DFT results

Task: estimate the rev-vdW-DF2//r2SCAN+rVV10 result for HfCl4 adsorbed on a full inhibitor layer of aniline (bound by aniline + OH* → C6H6N* + H2O; 3.6 per nm²) on wurtzite CoO(0001) with 5.7 bridging OH per nm² (a model of cobalt's native oxide) (1.40 nm² cell) (remark: not checked against measurements; includes a rearrangement of the surface; this method nearly closes the oxide's gap).
Answer: molecular adsorption energy (negative if bound) -2.31 eV

Task: estimate the rev-vdW-DF2//r2SCAN+rVV10 result for H2 adsorbed on AlN(0001), with NH2 on three in four of the top Al atoms and NH3 on the rest, carrying the product of N-H* + Ru(EtCp)2 → N-Ru(EtCp)* + EtCpH (1.00 nm² of surface per supercell) (remark: not checked against measurements; the polar slab has an unscreened field; the precursor's own reaction is doubtful; the reference surface relaxed to a lower form).
Answer: molecular adsorption energy (negative if bound) -0.08 eV

Q: What does ωB97M-V//r2SCAN+rVV10 give for pentanenitrile adsorbed on amorphous SiO$_2$ surface with an OH density of 4.1 nm⁻² (1.45 nm² of surface per supercell) (remark: not checked against measurements; one patch of a glass that a learned potential made; the slab has a lower form)?
A: The molecular adsorption energy (negative if bound) is -1.25 eV.

Q: What does RPBE//r2SCAN+rVV10 give for butanethiol adsorbed on TiN(111) surface with 1 ML of F at the lattice positions of the next N layer (0.93 nm² of surface per supercell) (remark: not checked against measurements)?
A: The molecular adsorption energy (negative if bound) is 0.28 eV.